Simulation summary

Calculations on the (001) surface of Pt2Mo-type VNi2 in Immm (3.8 Å film) with GGA-PBE (remark: doubtful: it includes the strain energy of another functional's geometry) yield a surface energy of 2.7 J/m2. Calculations on a film, in (001) orientation, of Ti3O5 (about 10 Å thick, with V for the outermost Ti) with GGA-PBEsol yield a calculated band gap of 0.0 eV. Calculations on Mo2WS5Se in P3m1, no. 156 with optB88-vdW yield a calculated widest gap near the Fermi level of 0.745 eV and a calculated gap between filled and empty levels of 0.745 eV. With GGA-PBEsol, we obtain for the (11-20) surface of MgLu in P-6m2 (9.8 Å film) a surface energy of 1.0 J/m2. Calculations on RuNiAl3 in I4mm with r²SCAN yield a density of states within about 0.4 eV of the Fermi level of 0.273 states/eV per atom. Calculations on Cr3Fe2 in C2/m, no. 12 with MEAM (force field) yield a bulk modulus of 188 GPa. Calculations on CsGeBr2Cl in Cm, no. 8 with BLYP (remark: doubtful: it includes the strain energy of another functional's geometry) yield a formation energy of -1.3 eV/atom. Calculations on Pb3Zr2TiO9 in Cm with GGA-PBE yield a lattice constant a of 10.26 Å, a lattice constant b of 5.826 Å, a lattice constant c of 7.172 Å, a density of 7.715 g/cm³, a mean distance to the nearest neighbour of 2.081 Å and a β of the conventional cell of 90.77 °. Calculations on the (010) surface of NbSb2 in C2/m (3.6 Å film) with GGA-PBEsol yield a density of states within about 0.2 eV of the Fermi level of 0.702 states/eV per atom. Calculations on HfPtS4 in P2/m with rev-vdW-DF2 yield a volume of 20 Å³/atom. With r²SCAN, we obtain for C substituting for N (site 2 of 2) in beta-Si3N4 in P63/m (1 in 16) a net spin moment of the cell of 0.999 μB and a largest spin moment on one atom of 0.387 μB. With GGA-PBEsol, we obtain for the (010) surface of Ta2O5 in Cmmm (19.5 Å film) an ionization potential of 5.6 eV.